Within optB88-vdW, triclinic AsCdGeP [P1] is found to have a density of states within about 0.4 eV of the Fermi level of 0.268 states/eV per atom. Ga substituting for Ge (4-fold site) in GeS [Amm2] (1 in 12) was studied in rVV10, where its substitution energy equals 0.14 eV. orthorhombic Hg8TaZr7 [Fmmm] (closely spaced dopants) was studied in r²SCAN, where its shortest distance between the two Ta atoms equals 2.904 Å. Within MACE-MPA-0 (machine-learned potential), orthorhombic Al4NiRh2Ru [Amm2] is found to have a volume of 13.2 Å³/atom. Ni on the Ir site (Ni_Ir) (next to 6 Ir, 4 Mg and 4 Zr) in tetragonal Ir3MgZr2 [P4/mmm] (site fraction 1/12) was studied in optB88-vdW (remark: doubtful: it includes the strain energy of another functional's geometry), where its substitution energy equals 0.93 eV. A (100) slab of monoclinic Nb6Ti2Zr [C2/m] (t_film = 9.6 Å) was studied in r²SCAN, where its mean distance to the nearest neighbour equals 2.756 Å, its distance between the film's outermost nuclei equals 8.553 Å and its shortest distance between two atoms equals 2.699 Å. Within SCAN, a neutral Mg-on-Ga antisite (Mg_Ga) in orthorhombic GaMgS4Y [Imma] (28-atom simulation cell) (remark: doubtful) is found to have a net spin moment of the cell of 0.220 μB and a largest spin moment on one atom of 0.033 μB. The neutral Si self-interstitial (Si_i) in monoclinic Si4Sn [Cm] (in the tin-rich limit, using a cell of 30 atoms) was studied in r²SCAN, where its formation energy equals 3.24 eV. Within PBEsol, neutral H in an interstitial position (H_i) in trigonal AlCsF6Hg [P312] (27-atom simulation cell) is found to have a net spin moment of the cell of 1 μB and a largest spin moment on one atom of 0.301 μB. Within r²SCAN+D3(BJ), a neutral K-site vacancy (V_K) in trigonal At3KRb2 [P-3m1] (24-atom simulation cell) is found to have a net spin moment of the cell of 1 μB and a largest spin moment on one atom of 0.132 μB. orthorhombic AlCo5Nb2 [C222] was studied in PBEsol, where its formation energy equals -0.21 eV/atom. A neutral Sn-site vacancy (V_Sn) in rhombohedral tin sesquiselenide [R-3m] (in the tin-rich limit, using a cell of 35 atoms) was studied in LDA (remark: doubtful: it includes the strain energy of another functional's geometry), where its formation energy equals 1.77 eV. Within HSE06+D3(BJ), an atomically thin sheet of monoclinic Bi4Sb2SeTe8 [Cm] (1L) is found to have a calculated band gap of 1.20 eV. Pb on the Sn site (Pb_Sn) in rhombohedral BSc3Sn [R-3m] (site fraction 1/7) was studied in LDA (remark: doubtful: it includes the strain energy of another functional's geometry), where its substitution energy equals 0.42 eV. Within HISS, a (11-20)-oriented slab of AsGa2In2P3 (roughly 10 angstroms thick, using the ordered phase's crystallographic axes, outermost arsenic atoms replaced by nitrogen) is found to have an ionization energy of 5.79 eV. Within LDA, a neutral W-on-Mo antisite (W_Mo) in orthorhombic Mo2S8TiW [Imm2] (24-atom simulation cell, with respect to the elemental phases) (remark: doubtful: it includes the strain energy of another functional's geometry) is found to have a formation energy of 0.23 eV. The (11-20) surface of MgCuAs [P3m1] (8.2 Å film) was studied in AM05 (remark: doubtful: it includes the strain energy of another functional's geometry), where its surface energy equals 0.95 J/m2. Within PBEsol, a (100) film of Sr2RhCuO6 (about 10 Å thick) is found to have a calculated band gap of 0.00 eV. Within r²SCAN, a (101) slab of tetragonal Cr8Rh [I4/mmm] (t_film = 10.8 Å) is found to have a mean distance to the nearest neighbour of 2.312 Å, a distance between the film's outermost nuclei of 9.556 Å and a shortest distance between two atoms of 2.065 Å. Within r²SCAN, tetragonal GePd2Pt2Si [P4mm] is found to have a lattice constant a of 3.838 Å, a lattice constant c of 6.321 Å, a density of 12.55 g/cm³, a mean distance to the nearest neighbour of 2.376 Å and a mean distance from Pd to its nearest neighbour of 2.338 Å. Within PET-MAD-S 1.6 (machine-learned potential), a neutral Y-on-Pt antisite (Y_Pt) (next to 3 Ga, 1 Pd, 3 Pt and 4 Y) in trigonal Ga2PdPt3Y2 [P3m1] (32-atom simulation cell, with respect to the elemental phases) is found to have a formation energy of 2.46 eV. Within HSE06, an atomically thin sheet of trigonal Al2Ni2Se5 [P-3m1] (1L) (remark: not the ground state; doubtful) is found to have a work function of 3.89 eV. monoclinic Ag6Co3Cu6Ru [Pm] was studied in HSE06, where its calculated band gap equals 0.00 eV. orthorhombic AuCu4MgZn3 [Fmm2] was studied in HSE06, where its volume equals 14.1 Å³/atom.